First-principles data

CdCl2 (cadmium chloride) (No. 115), isolated sheet, number of layers: 2 by PBEsol+D3(BJ) → VBM depth below vacuum 7.57 eV